Simulation summary

Calculations on Ba2LaBiO6 in P21/c with DFT-PBE yield a volume of 17 Å^3/atom.
Calculations on Li7N2F in Cmmm with r2SCANh yield a net spin moment of 0.0 μ_B/atom.
With DFT (r2SCAN), we obtain for B4CS4 in I-4 a net spin moment of 0.0 μ_B/atom.
Calculations on KBC3N3 in P-31m with DFT (r2SCAN) yield a calculated density of 1.35 g/cm^3, an E_hull (compound itself excluded from the hull) of 399 meV/atom and a cohesive energy (E_coh) of 5.67 eV per atom.
Calculations on BSe in R-3m with DFT (r2SCAN) yield a computed smallest direct band-gap energy E_g,dir of 3.37 eV.
With hybrid DFT (HSE06), we obtain for Na2HfF6 in R3 a ΔH_f of -3.5 eV per atom.
With r2SCAN+rVV10, we obtain for Be3HCl5 in Cc a volume of 22 Å^3/atom.
With DFT (r2SCAN), we obtain for wurtzstannite Cu2FeSnS4 a maximum atomic magnetic moment μ_max of 3.23 Bohr magnetons, a μ_0M_s of 0.00 T and a ferromagnetic stabilization energy relative to the lowest competing magnetic order of -12 meV per magnetic atom.
Calculations on ZnFeF5 in C2/c with r2SCAN+U+rVV10 yield a ΔH_f of -2.6 eV per atom.
Calculations on K2Nb3Cl9 in C2/m with HSEsol yield a volume of 26 Å^3/atom.
With DFT (r2SCAN), we obtain for GaCr2AsO8 in Imm2 a volume of 9 Å^3/atom.
Calculations on Cu2SnS3 in P1 with hybrid DFT (HSE06) yield a computed VBM–CBM gap of 0.4 eV.
With r2SCAN+rVV10, we obtain for Zn(BF4)2 in P-3 a ΔH_f of -2.9 eV per atom.
With rev-vdW-DF2, we obtain for LiBOF2 in C222_1 a volume of 9 Å^3/atom.
With DFT (r2SCAN), we obtain for Na2Ni2SnO6 in C2 a computed smallest direct band-gap energy E_g,dir of 1.05 eV.
Calculations on cubic antiperovskite Ba3BiN with hybrid DFT (HSE06) yield a computed VBM–CBM gap of 0.5 eV.